Computed values

* TiSiC2 (space group P3m1): RPBE (remark: doubtful) electron effective mass 0.26 m_e
* Pb6CdSe7 (space group R-3m): PBEsol (remark: doubtful: the gap is so narrow that the bands may be inverted) electron effective mass 0.11 m_e
* lithium lanthanum gold oxide (LiLa4AuO8) (space group Cmmm), +4.5% uniaxial strain along [001], other dimensions held: PBE electron effective mass 1.19 m_e
* Be2Cd4SeTe5 (space group Pmm2): GLLB-SC electron effective mass 0.16 m_e
* Hg3Pb3Se2Te4 (space group P3m1): PBE+D3(BJ) (remark: doubtful: the gap is so narrow that the bands may be inverted) electron effective mass 0.06 m_e
* indium gallium aluminum antimonide (InGa2AlSb4) (space group Pmm2): LDA (remark: doubtful: the gap is so narrow that the bands may be inverted) electron effective mass 0.02 m_e
* O8SiTiZr2 (space group Pmm2): PBE (remark: doubtful) electron effective mass 1.94 m_e
* CaMg2Bi2 intermetallic (space group P-3m1): PBE+D3 electron effective mass 0.04 m_e
* NaO4RbSe (space group P-3m1): optB88-vdW electron effective mass 0.53 m_e
* Se (space group P3121), +1% uniaxial strain along [11-20]: LDA (remark: doubtful: the gap is so narrow that the bands may be inverted) electron effective mass 0.06 m_e
* Ga2AlSbAs2 (space group I-4m2): WC (remark: doubtful: the gap is so narrow that the bands may be inverted) electron effective mass 0.03 m_e
* rubidium lead tin chloride (Rb2PbSnCl6) (space group P4/mmm): PBE electron effective mass 0.25 m_e
* LaN2OTa (space group Fmmm), -1% uniaxial strain along [010]: PBE electron effective mass 0.37 m_e
* cadmium zinc indium oxide (CdZnIn4O8) (space group F-43m): PBE electron effective mass 0.18 m_e
* SrGa2Se4 (strontium selenogallate) (space group Cccm), +2.4% biaxial strain in the (010) plane: GLLB-SC electron effective mass 0.43 m_e
* barium yttrium tantalum fluoride (Ba2YTaF12) (space group C222), +2% uniaxial strain along [010], other dimensions held: PBEsol (remark: doubtful: the differences between the cells may be largely numerical noise or rounding) electron effective mass 6.91 m_e
* B5N8Sc3 (space group C2), on the lattice of Al3B5N8: PBE electron effective mass 0.97 m_e
* Pb4SSe4Sn (space group C2/m): GLLB-SC (remark: doubtful) electron effective mass 0.13 m_e
* zinc indium scandium oxide (Zn3InScO6) (space group R3m), on the lattice of Zn3InGaO6: r2SCAN electron effective mass 0.32 m_e
* scandium gallium aluminum nitride (Sc3GaAl2N6) (space group Cm): PBEsol electron effective mass 0.28 m_e
* lead tin titanium oxide (Pb2SnTiO6) (space group P4/mmm): PBE (remark: doubtful) electron effective mass 0.73 m_e
* magnesium lanthanum scandium oxide (MgLaScO4) (space group I4mm): PBEsol electron effective mass 0.63 m_e
* ordered Hf0.5Zr0.5O2 (space group Pc), at 8 GPa: GLLB-SC electron effective mass 1.57 m_e
* K2SbNbO6 (space group Pmm2), -3% biaxial strain in the (100) plane: RPBE electron effective mass 0.26 m_e
* Sc4AlGaN6 (space group C2/m), +1.6% biaxial strain in the (001) plane: PBEsol electron effective mass 0.35 m_e
* rhombohedral molybdenum disulphide, +0.75% shear strain between [0001] and [11-20]: PBE+D3(BJ) (remark: doubtful: the result may have an error that comes from the set-up or the analysis) electron effective mass 0.62 m_e [measured: MoS2 (P63/mmc): electron mass 0.85 m_e (approximate, electron-doped surface layer, density of order 1e13 cm-2, ARPES)]
* Al3AsP2 (space group P3m1): SCAN electron effective mass 0.32 m_e
* CdMgZn2Se4 (space group P-42m), +2.4% biaxial strain in the (110) plane: PBE electron effective mass 0.10 m_e
* CaH4O4Zn, free-standing 2D crystal, -0.5% biaxial strain in its plane: rev-vdW-DF2 electron effective mass 0.48 m_e
* ordered Cd0.5Mg0.5Se (space group Cm), on the lattice of CdMnSe2: PBEsol electron effective mass 0.13 m_e
* SrSc2TiO6 (space group R32): PBE+U electron effective mass 1.13 m_e
* Bi3SbTe6 (space group R3m), -0.8% biaxial strain in the (0001) plane: PBE+D3 (remark: doubtful: the gap is so narrow that the bands may be inverted) electron effective mass 0.08 m_e